## InGaZnO4 (amorphous), O atom (neighbours Ga at 1.81 Å (which has 4 O), Zn at 1.86 Å (3 O), Zn at 2.03 Å (4 O); 3.14 Å from the defect) at an O vacancy (charge 0; the missing O was bonded to 1 In, 1 Ga and 1 Zn; nearest metals In at 1.6 Å, Ga at 1.7 Å, Zn at 2.2 Å, Zn at 3.0 Å and Ga at 3.6 Å)
r²SCAN with a full core hole results
remark: such values missed their lab check; a learned potential made the glass
shift of the onset of the O K-edge absorption (relative to the same atom without the defect): -0.37 eV
shift of the centroid of the O K-edge absorption (relative to the same atom without the defect): 0.12 eV

## amorphous SiO2 with 4.1×10¹⁴ OH/cm², reaction [C2H3O2]* + WF6 → F* + [C2H3O2]WF5 at a full inhibitor layer of acetic acid (bound by AcOH + OH* → C2H3O2* + H2O; 3.4 per nm²), less one molecule per cell,, 1.45 nm² supercell
optB88-vdW//r²SCAN+rVV10 results
remark: not checked against measurements; one patch of a glass that a learned potential made; the slab has a lower form
reaction energy (from the separated reactants to the adsorbed products): -0.99 eV
reaction energy (from the separated reactants to the separated products): 0.16 eV